Task: estimate the PET-OMat-S (machine-learned potential) result for Zr10Al7 in P-31m.
Answer: softest optical mode frequency at q = 0 (negative if unstable) 24.36 cm^-1